Relaxed structures from a DFT study of these cases:
- interstitial O in Mo3Si (Pm-3n)
- off-center O on Si's site in Mo3Si (Pm-3n)
- off-center O on Mo's site in Mo3Si (Pm-3n)

They can include metastable forms and reference structures, such as a clean host or a free molecule. Learned potentials proposed many of the starting structures, and made any amorphous part.

A periodic cell (Mo162OSi53), relaxed in r2SCAN:
216
Lattice="14.6531 0 0 0 14.6531 0 0 0 14.6531" pbc="T T T"
Si 4.861 0 0
Si 9.788 0 0
O 13.638 0 0
Mo 13.486 2.278 0
Mo 1.24 2.428 0
Mo 3.669 2.448 0
Mo 6.109 2.441 0
Mo 8.558 2.44 0
Mo 11.005 2.439 0
Si 14.644 4.836 0
Si 4.888 4.885 0
Si 9.78 4.879 0
Mo 1.22 7.327 0
Mo 3.663 7.327 0
Mo 6.11 7.327 0
Mo 8.555 7.327 0
Mo 11.002 7.327 0
Mo 13.44 7.327 0
Si 4.888 9.768 0
Si 9.78 9.774 0
Si 14.644 9.817 0
Mo 1.24 12.225 0
Mo 3.669 12.205 0
Mo 6.109 12.212 0
Mo 8.558 12.213 0
Mo 11.005 12.214 0
Mo 13.486 12.375 0
Mo 2.422 0 1.211
Mo 7.325 0 1.219
Mo 2.443 4.886 1.221
Mo 7.332 4.885 1.22
Mo 12.225 4.856 1.218
Mo 2.443 9.767 1.221
Mo 7.332 9.768 1.22
Mo 12.225 9.797 1.218
Mo 12.13 0 1.317
Mo 4.885 1.221 2.442
Si 2.45 2.441 2.442
Si 7.318 2.445 2.44
Mo 0.004 3.649 2.447
Mo 4.886 3.666 2.443
Mo 9.77 3.665 2.444
Mo 0.003 6.103 2.435
Mo 4.886 6.107 2.44
Mo 9.778 6.106 2.441
Si 2.442 7.327 2.44
Si 7.332 7.327 2.441
Si 12.219 7.327 2.436
Mo 0.003 8.55 2.435
Mo 4.886 8.546 2.44
Mo 9.778 8.547 2.441
Mo 0.004 11.004 2.447
Mo 4.886 10.987 2.443
Mo 9.77 10.988 2.444
Si 2.45 12.212 2.442
Si 7.318 12.208 2.44
Mo 4.885 13.432 2.442
Mo 0.018 1.217 2.487
Mo 9.741 1.223 2.455
Si 12.205 2.44 2.452
Si 12.205 12.214 2.452
Mo 0.018 13.436 2.487
Mo 9.741 13.43 2.455
Mo 2.454 0 3.657
Mo 7.313 0 3.666
Mo 12.179 0 3.699
Mo 2.442 4.884 3.662
Mo 7.329 4.887 3.662
Mo 12.215 4.883 3.665
Mo 2.442 9.769 3.662
Mo 7.329 9.766 3.662
Mo 12.215 9.77 3.665
Si 0.006 0 4.889
Si 4.881 0 4.886
Si 9.754 0 4.891
Mo 1.22 2.444 4.885
Mo 3.662 2.444 4.887
Mo 6.104 2.445 4.886
Mo 8.542 2.445 4.887
Mo 10.986 2.442 4.891
Mo 13.426 2.443 4.894
Si 0 4.884 4.881
Si 4.884 4.886 4.883
Si 9.77 4.885 4.884
Mo 1.221 7.327 4.881
Mo 3.664 7.327 4.882
Mo 6.106 7.327 4.884
Mo 8.55 7.327 4.882
Mo 10.992 7.327 4.883
Mo 13.433 7.327 4.879
Si 0 9.769 4.881
Si 4.884 9.767 4.883
Si 9.77 9.768 4.884
Mo 1.22 12.209 4.885
Mo 3.662 12.209 4.887
Mo 6.104 12.208 4.886
Mo 8.542 12.208 4.887
Mo 10.986 12.211 4.891
Mo 13.426 12.21 4.894
Mo 2.444 0 6.103
Mo 7.32 0 6.105
Mo 12.212 0 6.123
Mo 2.442 4.886 6.106
Mo 7.326 4.887 6.105
Mo 12.211 4.888 6.105
Mo 2.442 9.767 6.106
Mo 7.326 9.766 6.105
Mo 12.211 9.765 6.105
Mo 0.003 1.223 7.327
Mo 4.882 1.222 7.327
Mo 9.761 1.223 7.327
Si 2.439 2.443 7.327
Si 7.324 2.443 7.327
Si 12.209 2.448 7.327
Mo -0.001 3.666 7.327
Mo 4.884 3.665 7.327
Mo 9.766 3.665 7.327
Mo 0.001 6.106 7.327
Mo 4.884 6.106 7.327
Mo 9.771 6.106 7.327
Si 2.442 7.327 7.327
Si 7.328 7.327 7.327
Si 12.214 7.327 7.327
Mo 0.001 8.547 7.327
Mo 4.884 8.547 7.327
Mo 9.771 8.547 7.327
Mo -0.001 10.988 7.327
Mo 4.884 10.988 7.327
Mo 9.766 10.988 7.327
Si 2.439 12.21 7.327
Si 7.324 12.21 7.327
Si 12.209 12.205 7.327
Mo 0.003 13.431 7.327
Mo 4.882 13.431 7.327
Mo 9.761 13.43 7.327
Mo 7.32 0 8.548
Mo 12.212 0 8.53
Mo 2.442 4.886 8.547
Mo 7.326 4.887 8.548
Mo 12.211 4.888 8.548
Mo 2.442 9.767 8.547
Mo 7.326 9.766 8.548
Mo 12.211 9.765 8.548
Mo 2.444 0 8.55
Si 0.006 0 9.764
Si 4.881 0 9.767
Si 9.754 0 9.762
Mo 1.22 2.444 9.768
Mo 3.662 2.444 9.766
Mo 6.104 2.445 9.767
Mo 8.542 2.445 9.766
Mo 10.986 2.442 9.762
Mo 13.426 2.443 9.759
Si 0 4.884 9.772
Si 4.884 4.886 9.77
Si 9.77 4.885 9.769
Mo 1.221 7.327 9.772
Mo 3.664 7.327 9.771
Mo 6.106 7.327 9.769
Mo 8.55 7.327 9.771
Mo 10.992 7.327 9.77
Mo 13.433 7.327 9.775
Si 0 9.769 9.772
Si 4.884 9.767 9.77
Si 9.77 9.768 9.769
Mo 1.22 12.209 9.768
Mo 3.662 12.209 9.766
Mo 6.104 12.208 9.767
Mo 8.542 12.208 9.766
Mo 10.986 12.211 9.762
Mo 13.426 12.21 9.759
Mo 2.454 0 10.996
Mo 7.313 0 10.987
Mo 12.179 0 10.954
Mo 2.442 4.884 10.991
Mo 7.329 4.887 10.991
Mo 12.215 4.883 10.988
Mo 2.442 9.769 10.991
Mo 7.329 9.766 10.991
Mo 12.215 9.77 10.988
Mo 0.018 1.217 12.166
Mo 4.885 1.221 12.211
Mo 9.741 1.223 12.198
Si 2.45 2.441 12.211
Si 7.318 2.445 12.213
Si 12.205 2.44 12.201
Mo 0.004 3.649 12.206
Mo 4.886 3.666 12.21
Mo 9.77 3.665 12.209
Mo 0.003 6.103 12.218
Mo 4.886 6.107 12.213
Mo 9.778 6.106 12.212
Si 2.442 7.327 12.213
Si 7.332 7.327 12.212
Si 12.219 7.327 12.217
Mo 0.003 8.55 12.218
Mo 4.886 8.546 12.213
Mo 9.778 8.547 12.212
Mo 0.004 11.004 12.206
Mo 4.886 10.987 12.21
Mo 9.77 10.988 12.209
Si 2.45 12.212 12.211
Si 7.318 12.208 12.213
Si 12.205 12.214 12.201
Mo 0.018 13.436 12.166
Mo 4.885 13.432 12.211
Mo 9.741 13.43 12.198
Mo 12.13 0 13.336
Mo 2.422 0 13.442
Mo 7.325 0 13.434
Mo 2.443 4.886 13.432
Mo 7.332 4.885 13.433
Mo 12.225 4.856 13.435
Mo 2.443 9.767 13.432
Mo 7.332 9.768 13.433
Mo 12.225 9.797 13.435
